According to r²SCAN, MnRhPtIn [I-4m2] has a formation energy of -0.60 eV per atom.
At the r²SCAN level, LaScGa4 [P6/mmm] shows a formation energy of -0.67 eV per atom.
According to r²SCAN, Zr2PdGa2 [P4/mbm] has a formation energy of -0.77 eV per atom.
According to r²SCAN+rVV10, BaAl2Se2S2 [Cccm] has a formation energy of -1.62 eV per atom.